{"compound": "amorphous SiO2 with 4.1 OH per nm²", "system": "band of the Si-H stretch of SiH bonded to two Cl and O (one mode per cell) at the reacting site after the step O-H* + SiHCl3 → O-SiHCl2* + HCl, 1.5 nm² cell", "method": "DFT (PBEsol)", "remark": "such values missed their lab check in r2SCAN+rVV10; one small patch, and a learned potential made the glass; the product may have lower forms", "harmonic wavenumber [cm-1]": 2247}
{"compound": "amorphous Si3N4 surface with 4.3 NH2 nm⁻² and 4.3 NH nm⁻²", "system": "reaction Ru(dmbd)(CO)3 → RuC9H10O3(NH2)* (in which the surface's Si-N bond parts, with what it took from the surface in brackets; Ru(dmbd)(CO)3 = tricarbonyl(2,3-dimethylbutadiene)ruthenium) at a full inhibitor layer of butanal (bound by butanal → C4H8O*; 0.9 per nm²), 1.16 nm² cell, gas at 10 Pa", "method": "transition-state theory on optB88-vdW//r2SCAN+rVV10", "remark": "not checked against measurements; its edge-sharing tetrahedra may be unusually reactive; one patch of a glass that a learned potential made; the product can fall back, so it assumes a further step that takes 1 s; the slab has a lower form; with estimated vibrations", "log10 of the net rate per site in s⁻¹, ignoring competing reactions (150 °C)": -16.2, "log10 of the net rate per site in s⁻¹, ignoring competing reactions (250 °C)": -16.2, "log10 of the net rate per site in s⁻¹, ignoring competing reactions (350 °C)": -16.2}
{"compound": "a stack of orthorhombic Hf0.5Zr0.5O2 between TiN(111) electrodes with 5.6 more O per nm²", "system": "interface 2", "method": "hybrid DFT (HSE06)", "remark": "one small model of the interface; run without spin; this method failed its lab check", "electron barrier from the Fermi level to the oxide's CBM [eV]": 0.96}
{"compound": "gas-phase dissociative ionization e⁻ + BMe2(NHtBu) → BMe2⁺ + NHtBu + 2 e⁻", "method": "r2SCAN-D4//ωB97X-D3(BJ)", "remark": "not checked against measurements", "thermochemical threshold energy at 0 K [eV]": 11.24}
{"compound": "monoclinic HfO2(010) between TiN(001) electrodes with 3.7 more O per nm²", "system": "O atom (bonded to 1 Ti at 1.96 Å and 2 Hf at 2.02 to 2.04 Å; 0.1 Å from the defect's centre; 1.9 Å into the monoclinic HfO2(010) from the electrode's outer plane) at an O vacancy (2.0 Å into the monoclinic HfO2(010) from the electrode's outer plane) in a stack", "method": "DFT (r2SCAN)", "remark": "one small model of the interface; includes a wider rearrangement of the stack; atoms move off their sites; the defect has rebonded away from its first site", "Bader charge of O (ground state) [e]": -1.32, "gain of electrons on the atom with a core hole (in the bands within about 1 eV of the Fermi level)": -0.01}
{"compound": "amorphous GaZnO_x (Ga/Zn = 5/1)", "system": "O atom (bonded to 3 Ga; 3.68 Å from the defect) at an O vacancy holding one H (charge +1; as H on metal; the missing O was bonded to 2 Ga and 2 Zn; nearest metals Ga at 1.9 Å, Zn at 2.0 Å, Zn at 2.3 Å, Ga at 2.4 Å and Ga at 3.2 Å)", "method": "DFT (r2SCAN)", "remark": "such values missed their lab check; a learned potential made the glass", "quadrupole coupling C_Q of ¹⁷O [MHz]": 5.95, "field-gradient asymmetry η": 0.80}
{"compound": "Al2Lu", "space_group": "No. 227", "system": "randomly placed Al atoms on Lu sites, 5.9 per 100 lattice sites, or 18% of the Lu sites", "method": "r2SCAN on PBEsol geometries", "density of states at the Fermi level [states/(eV atom)]": 0.50}
{"compound": "gas-phase ligand exchange CuCl + SiH3N(CH3)2 → Cu(N(CH3)2) + SiH3Cl", "method": "collision-limit rate theory on ωB97M-V//ωB97X-D3(BJ)", "remark": "not checked against measurements; no saddle was found, and the real rate may be far lower; the pair may be trapped as a complex", "log10 of an upper bound on the reaction probability per collision (100 °C, high-pressure limit)": -15.5, "log10 of an upper bound on the reaction probability per collision (200 °C, high-pressure limit)": -12.2, "log10 of an upper bound on the reaction probability per collision (300 °C, high-pressure limit)": -10.0, "log10 of an upper bound on the reaction probability per collision (400 °C, high-pressure limit)": -8.5}
{"compound": "V_O near the SiO2/GaN interface on the polar faces of GaN", "system": "4.8 Å into the amorphous SiO2 from interface 2, the N face, (000-1), of GaN against SiO2, at a site bonded to 2 Si", "method": "TASK", "remark": "one site in one model; a nearby site is lower; a lower state of another sort isn't counted; the same calculation in HSE06 missed its lab check", "effective correlation energy U (charge +1) [eV]": -0.26}
{"compound": "monoclinic HfO2", "system": "C at an interstitial site (C_i), charge +3, spin 1/2, about C1 symmetry, nucleus: O with 1 C at 1.36 Å and 3 Hf at 2.19 to 2.33 Å, 1.36 Å from the atom with the most spin", "method": "hybrid DFT (HSE06)", "remark": "this charge is never the stable one", "principal ¹⁷O hyperfine value (smallest in size) [MHz]": -16.5, "principal ¹⁷O hyperfine value (middle in size) [MHz]": -17.7, "principal ¹⁷O hyperfine value (largest in size) [MHz]": -72.4, "core-polarization part of the isotropic ¹⁷O hyperfine coupling [MHz]": 13.1}
{"compound": "aqueous reaction Si(NH2)3-OSiH3 + H2O (Si-O bond cleavage, silicon oxynitride cluster model)", "system": "3 further explicit waters, in pure water, an alternative to the lowest path found, associative path", "method": "r2SCAN-D4/SMD//B3LYP-D4", "remark": "this method missed its lab check", "Gibbs energy barrier at 25 °C (largest rise from the reactants or any minimum reached first) [kJ/mol]": 83.5}
{"compound": "product complex (PC) for the silylation GaF3(g) + Si2H6(g) → Ga(SiH3)F2(g) + SiH3F(g)", "system": "singlet", "method": "PBE0-D3(BJ)//ωB97X-D3(BJ)", "remark": "not checked against measurements", "enthalpy at 298 K relative to the separated reactants [kJ/mol]": -128.4}
{"compound": "one He atom on free-standing monolayer 1T-HfS2 with one S vacancy in the upper face", "method": "RPBE-D3(0) on r2SCAN+rVV10 geometries", "remark": "r2SCAN+rVV10 missed its lab check on the few such cases measured", "adsorption energy (in its physisorption well on the upper side, negative if bound) [eV]": -0.040}
{"compound": "Zn(C2H5)2 + Si2H6 → Zn(C2H5)(SiH3) + SiH3CH2CH3 (silylation, gas phase)", "method": "PBE0-D3(BJ)//ωB97X-D3(BJ)", "remark": "not checked against measurements", "reaction enthalpy at 298 K [kJ/mol]": -41.9}
{"compound": "the reactant complex of the gas-phase ligand exchange SiH3N(CH3)2 + Al(N(CH3)2)3 → SiH2(N(CH3)2)2 + AlH(N(CH3)2)2", "system": "singlet", "method": "ωB97X-D3(BJ)", "entropy at 298 K and 1 bar relative to the separated reactants [J/(mol K)]": -206.4, "N-Al distance (additional bond between the two reactants) [Å]": 1.98, "N-Al Mayer bond order (additional bond between the two reactants)": 0.61, "total Hirshfeld charge on the first reactant's atoms [e]": 0.06}
{"compound": "amorphous InZnO_x (In/Zn = 1/5)", "system": "O atom (of a hydroxyl; neighbours Zn at 2.00 Å (which has 4 O), Zn at 2.07 Å (4 O), In at 2.22 Å (5 O); H at 0.983 Å; 0.98 Å from the defect) at an O vacancy holding two H (charge +2; as one H on metal and a hydroxyl; the missing O was bonded to 1 In and 3 Zn; nearest metals Zn at 1.9 Å, Zn at 2.2 Å, In at 2.3 Å, Zn at 2.8 Å and Zn at 3.1 Å)", "method": "LAK on r2SCAN geometries", "remark": "such values missed their lab check; a learned potential made the glass", "quadrupole coupling C_Q of ¹⁷O [MHz]": -5.02, "field-gradient asymmetry η": 0.39}
{"compound": "amorphous In-Ga-Zn oxide (In:Ga:Zn = 4:1:1)", "system": "O atom (bonded to 1 In and 2 Ga; 3.12 Å from the defect) at interstitial H (charge +1; as a hydroxyl; nearest metals Ga at 2.5 Å, In at 2.5 Å, In at 2.5 Å, Zn at 2.7 Å and In at 3.3 Å)", "method": "HSE06 on r2SCAN geometries", "remark": "such values missed their lab check; a learned potential made the glass; the sign means little, as η is near 1", "quadrupole coupling C_Q of ¹⁷O [MHz]": 4.59}
{"compound": "OH-terminated amorphous Al2O3 (7.2 OH nm⁻²)", "system": "reaction MoCl5 → MoCl4* + Cl* at a full inhibitor layer of methanesulfonic acid (bound by MeSO3H + OH* → CH3SO3* + H2O; 3.6 per nm²), less one molecule per cell,, 1.11 nm² cell", "method": "r2SCAN+rVV10", "remark": "not checked against measurements; one patch of a glass that a learned potential made; the slab has a lower form", "reaction energy (from the separated reactants to the adsorbed products) [eV]": -1.48}
{"compound": "reaction AlCpI* → Al(Cp)* + I* on Al/Sc-terminated Al3Sc(111)", "method": "harmonic transition-state theory on r2SCAN+rVV10//rev-vdW-DF2", "remark": "the same calculation in rev-vdW-DF2 missed its lab check on barriers", "log10 of the forward rate constant in s⁻¹ (200 °C)": 11.7, "log10 of the forward rate constant in s⁻¹ (300 °C)": 11.8, "log10 of the forward rate constant in s⁻¹ (400 °C)": 11.9, "log10 of the backward rate constant in s⁻¹ (300 °C, per site at unit coverages)": 9.2}
{"compound": "gaseous Si(iPr)3", "system": "name: triisopropylsilicon", "method": "ωB97X-D3(BJ)", "Si-C distance (center to ligand) [Å]": 1.904, "smallest C-Si-C angle [degrees]": 110, "largest C-Si-C angle [degrees]": 112}
{"compound": "gaseous Ti(OMe)4(C2H4)", "method": "PBE0-D3(BJ)", "shortest Ti-O distance (centre to ligand) [Å]": 1.789, "longest Ti-O distance (centre to ligand) [Å]": 1.800, "shortest Ti-C distance (centre to ligand) [Å]": 3.994, "longest Ti-C distance (centre to ligand) [Å]": 4.063, "intrinsic atomic orbital charge on the central Ti [e]": 1.50, "Bader charge on the central Ti [e]": 2.32}
{"compound": "B2 NiAl", "system": "Pd-for-Al substitution (Pd_Al)", "method": "DFT (PBEsol)", "remark": "not checked against measurements", "change in formation energy at a hydrostatic volume change of -1.5% [meV]": 33, "change in formation energy at a hydrostatic volume change of +1.5% [meV]": -30, "change in formation energy at -2% biaxial strain in the (001) plane [meV]": -24, "change in formation energy at +2% biaxial strain in the (001) plane [meV]": -79, "change in formation energy at -1% strain under uniaxial stress along [100] [meV]": 0, "change in formation energy at +1% strain under uniaxial stress along [100] [meV]": -9}
{"compound": "oxygen vacancy with incorporated fluorine near the interface between amorphous HfO2 and the amorphous InGaZn4O7 beneath it", "system": "6.7 Å into the amorphous InGaZn4O7 from interface 1", "method": "DFT (r2SCAN)", "remark": "one site in one model; a lower structure may be missing; not checked against measurements", "binding energy (positive if bound) relative to interstitial F 6.1 Å into the amorphous InGaZn4O7 (Fermi level at the VBM of amorphous InGaZn4O7) [eV]": 0.88, "binding energy (positive if bound) relative to interstitial F 6.1 Å into the amorphous InGaZn4O7 (Fermi level at mid-gap of amorphous InGaZn4O7) [eV]": 0.88, "binding energy (positive if bound) relative to interstitial F 6.1 Å into the amorphous InGaZn4O7 (Fermi level at the CBM of amorphous InGaZn4O7) [eV]": 0.88}
{"compound": "gaseous ZnCl(hfac)", "system": "name: chloro(hexafluoroacetylacetonato)zinc", "method": "B2GP-PLYP-D3(BJ)//ωB97X-D3(BJ)", "remark": "not checked against measurements", "vertical ionization energy [eV]": 10.63, "adiabatic ionization energy [eV]": 10.13, "vertical electron affinity [eV]": 1.63, "adiabatic electron affinity [eV]": 2.17, "anion vertical detachment energy [eV]": 2.58}